Computed values

formula  space group  system  functional  remark  result
ordered W0.75Mo0.25O3  Cm  -2.4% strain applied along the [100] axis  PBEsol  doubtful  electron effective mass 0.35 m_e
Sc2TlPAs2  P-6m2  -  PBEsol  -  mass per unit volume 4.931 g/cc; average nearest-neighbour interatomic distance 2.584 angstrom; a-axis lattice constant 4.519 angstrom; c-axis length 9.047 angstrom; mean distance between the thallium site and the 3 closest atoms 2.609 angstrom